Simulation summary

crystal & measured & functional & remark & result \\
\hline
fcc Cu(111) contact on tetragonal SnO$_{2}$(101), coincidence cell 2 & Cu on SnO2: Schottky barrier for electrons 0.47 eV (298 K, photoresponse) & r2SCAN+rVV10 with HSE06 band edges & this method failed a lab check: a barrier's change between two metals on one substrate & electron barrier 0.0217 eV; hole barrier 2.83 eV \\
hexagonal Ti(10$\bar{1}$1) contact on ReO3-type ScF$_{3}$(110) & - & r2SCAN+rVV10 with HSE06 band edges & this method failed a lab check: a barrier's change between two metals on one substrate & electron barrier 1.66 eV; hole barrier 7.13 eV \\
Fm-3m Pb(111) on P63mc GaN(10-10) & Pb on GaN: Schottky barrier for electrons 0.73 eV ((0001) face, laterally homogeneous, extrapolated to n=1, I/V) & r2SCAN+rVV10 with HSE06 band edges & this method failed a lab check: a barrier's change between two metals on one substrate & electron barrier 1.04 eV; hole barrier 2.16 eV \\
WC-type ZrTe(10$\bar{1}$1) contact on cubic CaO(100), coincidence cell 2 & - & r2SCAN+rVV10 with HSE06 band edges & this method failed a lab check: a barrier's change between two metals on one substrate & electron barrier 0.790 eV; hole barrier 4.52 eV \\
fluorite-structured SrF$_{2}$(111)–Sc(0001) interface & - & r2SCAN+rVV10 with HSE06 band edges & - & electron barrier 1.29 eV \\
orthorhombic FeAl$_{3}$Si$_{2}$(001) contact on cubic BaSnO$_{3}$(100) & - & r2SCAN+rVV10 with HSE06 band edges & this method failed a lab check: a barrier's change between two metals on one substrate & electron barrier -0.949 eV; hole barrier 3.53 eV \\
C49 ZrSi$_{2}$(021) contact on cubic ZnS(110) & - & r2SCAN+rVV10 with HSE06 band edges & this method failed a lab check: a barrier's change between two metals on one substrate & electron barrier 0.833 eV; hole barrier 2.57 eV \\
I4/mcm Ta2Ni(110) on P42/mnm SnO2(101) & - & r2SCAN+rVV10 with HSE06 band edges & this method failed a lab check: a barrier's change between two metals on one substrate & electron barrier -0.370 eV; hole barrier 3.22 eV \\